We ran r2SCAN meta-GGA on NbCu2KSe4 (Ama2) ((001) in-plane biaxial strain of -2.4%) (remark: doubtful) and found that its mean electron effective mass is 2.00 m_e.
We ran GLLB-SC on an atomically thin sheet of BiSbS3 and found that its mean electron effective mass is 0.21 m_e.
We ran GLLB-SC on AuKBrI (R3m) (under 1.5 GPa) and found that its mean electron effective mass is 0.05 m_e.
When MgBiVO5 (P21/c) (+0.8% biaxial strain in the (001) plane) is calculated with DFT (PBEsol) (remark: doubtful), the mean electron effective mass is 3.26 m_e.